DFT results

Ge3Si [R3m] (-0.75% biaxial strain in the (0001) plane) was studied in LDA, where its lowest ω$_{opt}$(Γ) (< 0 if imaginary) equals 70.78 cm^-1. ZrPt$_{3}$Se$_{5}$Te$_{3}$ [P3m1, trigonal] ((0001) biaxial strain, ε = +2%) was studied in PBE+D3(BJ), where its cell length a equals 3.941 Å, its unit cell dimension c equals 20.66 Å, its mass density equals 8.687 g/cm³, its mean nearest-neighbour distance equals 2.647 Å, its shortest Se–X distance (X in the first shell) equals 2.565 Å and its first-shell Se bond distance (max.) equals 2.741 Å.